First-principles data

r2SCAN+U run on monoclinic Fe₂O₄V (space group C2/m) finished: largest atomic moment = 3.71 μB, magnetisation = 0.15 T, lead of parallel spins over the best other order = -149 meV per magnetic atom [experiment: Fe2O4V (spinel, Fd-3m): saturation moment per atom 0.109 μB (4 K)]
r²SCAN run on Cs3Cr3Hg4Sb5 (space group Amm2) finished: largest atomic moment = 3.05 μB, magnetisation = 0.00 T, size of the spin polarisation at Fermi level = 0.0 %, lead of parallel spins over the best other order = -147 meV per magnetic atom
r2SCAN+U run on orthorhombic Co₂Cs₅O₇ (space group Cmce) finished: largest atomic moment = 2.84 μB, magnetisation = 0.04 T, lead of parallel spins over the best other order = -237 meV per magnetic atom
r2SCAN+U run on O3-NaO₂Ti (space group R-3m) finished: largest atomic moment = 0.68 μB, magnetisation = 0.00 T, lead of parallel spins over the best other order = -17 meV per magnetic atom
r²SCAN run on orthorhombic La₂MgZn₂ (space group Cmmm) finished: largest atomic moment = 0.17 μB, magnetisation = 0.09 T, size of the spin polarisation at Fermi level = 11 %, lead of parallel spins over the best other order = 10 meV per magnetic atom
r2SCAN+U run on rhombohedral F₆MgMo (space group R-3) (remark: the magnetic order is undecided) finished: largest atomic moment = 1.13 μB, magnetisation = 0.22 T, lead of parallel spins over the best other order = 0.0 meV per magnetic atom
r2SCAN+rVV10 run on rhombohedral BaMn₆N₆Sr₂ (space group R-3) finished: largest atomic moment = 3.42 μB, magnetisation = 0.00 T, lead of parallel spins over the best other order = -598 meV per magnetic atom
r²SCAN run on hexagonal As₃Zr₅ (space group P6₃/mcm) finished: largest atomic moment = 0.15 μB, magnetisation = 0.08 T, size of the spin polarisation at Fermi level = 19 %, lead of parallel spins over the best other order = 2 meV per magnetic atom